| crystal | case | theory | remark | quadrupole coupling C_Q of ²H [MHz] | field-gradient asymmetry η |
|---|---|---|---|---|---|
| amorphous InGaZnO4 | H atom (neighbours Zn at 1.74 Å (which has 3 O), In at 1.97 Å (4 O); nearest O at 2.68 and 2.78 Å) at an O vacancy holding one H (charge -1; as H on metal; the missing O was bonded to 1 In and 2 Zn; nearest metals Zn at 1.9 Å, In at 2.2 Å, Zn at 2.4 Å, Ga at 3.0 Å and Zn at 3.5 Å) | HSE06 on r2SCAN geometries | such values missed their lab check, which had only other elements; a learned potential made the glass; metals trap two of the electrons, and in HSE06 such forms are almost never as stable as charge +1 | 0.059 | 0.08 |